| formula | symmetry | method | mean distance from the Ru site to its 6 nearest neighbours [Å] |
|---|---|---|---|
| monoclinic RuMnTe₄ | P2/m | r2SCAN+rVV10 | 2.653 |